Computed values

Compound & Symmetry & System & Theory & Remark & Result \\
\hline
Zr5SiN8 & R-3m & - & PET-OMat-S (machine-learned potential) & - & polycrystalline shear modulus in the Voigt-Reuss-Hill approximation 76.91 GPa; Hill-averaged Young's modulus 203.7 GPa; maximum zone-centre phonon frequency ω_max of the modelled cell 780.3 cm-1; Voigt-Reuss-Hill Poisson ratio ν_VRH 0.324; longitudinal wave velocity of the polycrystalline aggregate 7.334 km s⁻¹; transverse wave speed cT in a polycrystalline solid 3.740 km s⁻¹ \\
ordered In0.75Ga0.25N & I-42m & - & B3LYP & - & computed Eg (direct) 1.294 eV \\
ordered Sn0.5Ge0.25Si0.25 & P-4m2 & under an applied pressure of 8 GPa & LDA & doubtful: the gap is so narrow that the bands may be crossed or inverted & computed energy band gap 0.1 eV \\
BaPdSn2 & R-3m & - & r²SCAN & - & density of states within about 0.2 eV of the Fermi energy 0.354 states/eV per atom; mean Fermi velocity ⟨vF⟩ 6.538 10⁵ m/s; Drude ħω_p (rms average over x, y and z) 3.990 eV; bare in-plane plasma frequency ωp,ab 4.467 eV; bare c-axis plasma frequency ωp,c 2.803 eV; ρ0λ averaged over transport directions 22.54 10⁻¹⁶ Ω m² \\